DFT results

When Pt5Ga3 in Cmmm is calculated with r²SCAN, the N(E<sub>F</sub>) is 0.31 per eV per atom. We ran r²SCAN+rVV10 on Pb(SCN)2 in C2/c and found that its hydrostatic pressure coefficient of the energy gap is -52.4 meV/GPa, its calculated band gap volume deformation potential is 1.58 eV, its calculated rate of change of the minimum vertical gap with the natural logarithm of volume is 0.77 eV and its bulk modulus B is 30.1 GPa.